1. Lu3NiGa5 (space group P-62m), (11-20) surface, no spin: DFT-r2SCAN surface energy γ 1.40 J m-2
2. Sc-Tl-Bi compound Sc5Tl2Bi2 (space group Cmce): r2SCAN+rVV10, from the Fermi surface average plasma frequency 1.03 eV
3. digallium pentatelluride (space group C2/m): r2SCAN+rVV10 E_f -0.28 eV/atom
4. TiVInC (titanium vanadium indium carbide) (space group P-3m1), (10-10) surface plane: DFT-r2SCAN surface energy γ 1.80 J m-2